compound, symmetry, case, method, remark, result
3C-SiC, F-43m, "vacancy–hydrogen defect pair (V_{Si}–H_{i}), most stable geometry for each charge state", DD-r2SCAN, the spin is unsure; not checked against measurements, "acceptor level (0/−) above Ev 1.75 eV; ∂(ε(0/-1) − E_VBM)/∂P -6 meV/GPa; pressure coefficient of the (0/-1) transition level relative to the conduction band, as depth below the CBM 4 meV/GPa"
wurtzite GaN, P63mc, "calcium–silicon defect pair (Ca_{Ga}–Si_{Ga}), net spin moment: 1 μB for charge +1, 0 μB for charge 0", DD-r2SCAN, -, donor level (+/0) above Ev 0.51 eV; donor level (+/0) below Ec 3.18 eV